DFT results

Crystal, System, Functional, Remark, E_max(proposed path) − E(adsorbed reactant) [eV]
"Ir–CH₃C(O)CHC(CH₂)O bond cleavage in Ir(CH₃C(O)CHC(CH₂)O)(CO)₂*, yielding Ir(CO)₂* and CH₃C(O)CHC(CH₂)O*, on Ir(100)", -, optB88-vdW//rev-vdW-DF2, the same calculation in rev-vdW-DF2 missed its lab check; no saddle was found on the path, 0.48
the reaction Co(CH3CH(CH3)NC(CH2)NCH(CH3)CH3)(iPr-amd)* → Co(iPr-amd)* + CH3CH(CH3)NC(CH2)NCH(CH3)CH3* on Co/Si-terminated CoSi2(110), "iPr-amd: N,N'-diisopropylacetamidinate", r2SCAN+rVV10//rev-vdW-DF2, the same calculation in rev-vdW-DF2 missed its lab check; no saddle was found on the path; the top lies below the separated reactants or products, -0.18